DFT results

| Crystal | System | Functional | Remark | Site-averaged aluminum effective coordination number | Mean Al–ligand bond length [Å] | Mean Al Bader charge [e] | Mean number of cations bound to F | Mean F–ligand bond length [Å] | Mean F Bader charge [e] |
|---|---|---|---|---|---|---|---|---|---|
| free-standing (001) slab of monoclinic (P21/c) ZrO₂ with 6 cation layers | (2×1) surface supercell, unpassivated, 1 Al_Zr + 1 F_O per 54 Å², dopants in the subsurface (second) cation layer | r²SCAN+rVV10 | not checked against measurements | 5.6 | 1.904 | 2.53 | 3 | 2.180 | -0.86 |